DFT results

Calculations on substitutional antimony neighboring nitrogen in an interstitial position in silicon-I (charge +1, spin 1/2, about Cs symmetry, nucleus: Si with 1 N at 1.73 Å and 2 Si at 2.29 Å, with the most spin) with hybrid DFT (HSE06) (remark: sensitive to the k-mesh) yield a Voronoi atomic spin population ρ of 0.422 electrons, a PAW-sphere s spin population of the atom of 0.019 electrons, a p contribution to the site's PAW-sphere spin magnetisation of 0.147 electrons and a d contribution to the site's PAW-sphere spin magnetisation of 0.002 electrons.